Simulation summary

1. interstitial Ga near the interface of amorphous Al2O3 on amorphous InGaZn4O7, 0.2 Å into the amorphous Al2O3 from interface 1, bonded to 4 O at charge +3, bonded to 3 O + 2 Zn at charge +1: r2SCAN (remark: one site in one model; includes a wider rearrangement of the stack; the defect moves or rebonds away from this site; not converged with the cell's size; its depth differs with its charge; the same calculation in HSE06 missed its lab check) effective correlation energy U for defect charge q = +2 -0.94 eV
2. N on Si's site near the interface of pseudomorphic Si0.75Ge0.25 on Si(001), 3.1 Å from interface 1 on the Si0.75Ge0.25 side, site with 4 Si neighbors: HISS (remark: one site in one model; the same calculation in HSE06 missed its lab check) effective correlation energy U for defect charge q = 0 0.77 eV
3. N_O substitutional defect near the Al2SiO5/GaN(0001) interface, a-Al2SiO5 on Ga-face GaN(0001), interface 1, 0.8 Å into the a-Al2SiO5, 2 Al + 1 Ga neighbours: HISS (remark: one site in one model; not converged with the cell's size; the same calculation in HSE06 missed its lab check) effective correlation energy U for defect charge q = +2 2.15 eV, effective correlation energy U for defect charge q = +1 -1.31 eV, effective correlation energy U for defect charge q = 0 1.73 eV
4. As vacancy in the interface region of Al2O3 on As-terminated GaAs(001), 3.6 Å into the GaAs from interface 1, the upper As-terminated (001) face of GaAs against Al2O3, at a site bonded to 4 Ga: r2SCAN (remark: one site in one model; includes a wider rearrangement of the stack; the defect moves or rebonds away from this site; the same calculation in HSE06 missed its lab check) effective correlation energy U for defect charge q = +2 -0.66 eV, effective correlation energy U for defect charge q = +1 1.11 eV
5. near-interface interstitial H atom in the Si3N4-on-GaN(1-100) stack, 3.4 Å from interface 2 in a-Si3N4, bonded to 1 N for q = +1 and to 1 Si for q = -1: HSE06 (remark: one site in one model; the H stays a proton, with its electrons on the stack's own atoms; not converged with the cell's size; this method missed its lab check) effective correlation energy U for defect charge q = 0 -1.84 eV
6. oxygen interstitial close to the amorphous HfO2/amorphous InGa3Zn2O8 interface, 6.3 Å into the amorphous InGa3Zn2O8 from interface 1, bonded to 1 Ga + 1 O at charge +1, bonded to 1 Ga + 1 In + 2 Zn at charge -2: TASK (remark: one site in one model; includes a wider rearrangement of the stack; the defect moves or rebonds away from this site; not converged with the cell's size; its depth differs with its charge; the same calculation in HSE06 missed its lab check) effective correlation energy U for defect charge q = 0 1.15 eV, effective correlation energy U for defect charge q = -1 -0.90 eV
7. O at an interstitial site near the interface between (001)-oriented bixbyite In2O3 and an amorphous Al2O3 overlayer, located 2.7 Å from interface 2 within a-Al2O3, at q = +2 bonded to 1 Al + 1 In + 1 O, at q = -2 bonded to 2 Al + 2 In: HSE06 (remark: one site in one model; the defect moves or rebonds away from this site; not converged with the cell's size; its depth differs with its charge; this method missed its lab check) effective correlation energy U for defect charge q = 0 1.67 eV
8. a Si vacancy near the interface of HfO2 on Si(001), 1.6 Å into the Si from interface 2, the lower (001) face of Si against HfO2, at a site bonded to 4 Si: r2SCAN (remark: one site in one model; a nearby site is lower; a lower state of another sort isn't counted; the defect moves or rebonds away from this site; includes a wider rearrangement of the stack; not converged with the cell's size; the same calculation in HSE06 missed its lab check) effective correlation energy U for defect charge q = +1 0.86 eV